Task: estimate the HSE06 result for B on P's site in zinc-blende GaP in F-43m (charge -2).
Answer: distance from B to Ga (the 4 nearest Ga) 2.07 Å and stretching force constant between B and Ga (the 4 nearest Ga) 8.4 eV/Å²